Calculated properties

We ran PBEsol on the (11-20) surface of AgMnSe2 [P-3m1] (5.6 Å film) and found that its work function is 5.13 eV. We ran r2SCAN on the (001) surface of BaPt4Al4 [I4/m] (9.2 Å film) and found that its work function is 4.42 eV. We ran GAM on C14 Laves phase ScTc2(10-10) surface [P6_3/mmc] (4.5 Å film) and found that its work function is 3.55 eV. We ran AM05 on the (101) surface of BaLa2Zn3 [P4/mmm] (14.3 Å film) and found that its work function is 1.54 eV. We ran r2SCAN on Al2MnWO8(100) surface [Cmmm] (9.3 Å film) and found that its work function is 7.06 eV. We ran r2SCAN on BaCd2(110) surface [Imma] (11.0 Å film) and found that its work function is 2.88 eV. When TaVCrC2(11-20) surface [R3m] (4.5 Å film) is calculated with r2SCAN, the work function is 3.84 eV. When CaRhGa3(100) surface [I4mm] (8.4 Å film) is calculated with r2SCAN, the work function is 3.63 eV. We ran optPBE-vdW on the (10-10) surface of La3Pd2NiSn3 [P-62m] (13.1 Å film) and found that its work function is 3.02 eV. We ran SG4 on the (110) surface of MgSc2In [Pmmm] (7.7 Å film) and found that its work function is 3.87 eV. We ran r2SCAN on the (100) surface of TiV5 [Cmmm] (6.4 Å film) and found that its work function is 4.88 eV. We ran PBEsol on Hf2MoZn2(100) surface [Cmmm] (7.3 Å film) and found that its work function is 3.87 eV. We ran vdW-DF-cx on TiSiSb(100) surface [P4/nmm] (7.2 Å film) and found that its work function is 4.10 eV. We ran BEEF-vdW on UCoP2(100) surface [P4/nmm] (5.5 Å film) and found that its work function is 3.97 eV. We ran r2SCAN on TiCuGeSi(100) surface [P4/nmm] (7.2 Å film) and found that its work function is 4.50 eV. When a 2D form of ordered TiS0.5Te1.5 [Pm] (1 layer) is calculated with LDA, the work function is 5.21 eV. When the (110) surface of Sr2CaAu [Pnma] (9.4 Å film) is calculated with PBEsol, the work function is 2.69 eV. When Cu2Ge3O8(100) surface [C2/m] (9.6 Å film) is calculated with HLE16 (remark: not the ground state), the work function is 7.84 eV. We ran r2SCAN+SOC on YRhGe(110) surface [Pnma] (9.1 Å film) and found that its work function is 3.60 eV. We ran r2SCAN+rVV10 on Pb2Sn2SeTe3(010) surface [C2/m] (6.7 Å film) and found that its work function is 4.26 eV. We ran PBEsol on Pb4SnSe4Te(11-20) surface [R-3m] (6.5 Å film) and found that its work function is 4.08 eV. We ran HLE17 on the (110) surface of NiAl5 [P4/mmm] (7.9 Å film) and found that its work function is 5.16 eV. We ran r2SCAN on Li3CeSb2(10-10) surface [P-3m1] (3.9 Å film) and found that its work function is 2.87 eV. When BaCa2Au2(100) surface [I4/mmm] (7.2 Å film) is calculated with r2SCAN, the work function is 2.77 eV.